First-principles data

formula; space group; case; method; distance from the Mn atom to its nearest neighbour, Sb (charge 0) [Å]; displacement of the Mn atom from the lattice site (charge 0) [Å]; distance from the Mn atom to its nearest neighbour, Sb (charge -1) [Å]; displacement of the Mn atom from the lattice site (charge -1) [Å]
GaAlSb₂; P4̄m2, No. 115; substitutional manganese impurity at the aluminum site, atomically ordered alloy; r2SCAN+rVV10; 2.65; 0.01; 2.67; 0.01